Calculated properties

## PdCo4Si10 in I4/mmm, no. 139
MACE-MPA-0 (machine-learned potential) results
remark: without LO-TO splitting
highest Γ-point phonon frequency: 365 1/cm